{"compound": "orthorhombic ordered Ga0.2In0.8N", "space_group": "Imm2, orthorhombic", "method": "PET-OMat-S (machine-learned potential)", "enthalpy of formation [eV/atom]": -0.05}